compound & space group & method & electronic mean free path ℓ (300 K, phonon scattering only) [nm] & electron-phonon resistivity ρ_e-ph at T = 300 K [μΩ cm] \\
\hline
L12 FePt3 & Pm-3m & phonons alone in PBEsol, with the spins held in order, at 300 K & 5.5 & 21.58 \\